Calculations on a near-interface O vacancy with H incorporated in an amorphous Al$_2$O$_3$/bixbyite In$_2$O$_3$(001) stack (0.1 Å deep in a-Al$_2$O$_3$, measured from interface 1) with HSE (remark: one site in one model; a nearby site is lower; a lower state of another sort isn't counted; a lower structure may be missing; the passivant doesn't stay bonded at the defect; not checked against measurements) yield a binding energy (positive if bound) relative to interstitial H 4.9 Å into the amorphous Al2O3 (Fermi level at the VBM of bixbyite In2O3) of 0.08 eV, a binding energy (positive if bound) relative to interstitial H 4.9 Å into the amorphous Al2O3 (Fermi level at mid-gap of bixbyite In2O3) of 0.08 eV and a binding energy (positive if bound) relative to interstitial H 4.9 Å into the amorphous Al2O3 (Fermi level at the CBM of bixbyite In2O3) of 0.43 eV.